SCAN+rVV10 predicts that Sn2PbS2I2 in C2/m, No. 12 has an excess enthalpy over a mechanical mixture of C2/m Pb3S2I2 and C2/m Sn3S2I2 of -7.400 meV/atom. HSE06 gives SnPb2S2I2 in C2/m an excess enthalpy over a mechanical mixture of C2/m Pb3S2I2 and C2/m Sn3S2I2 of 10.31 meV/atom.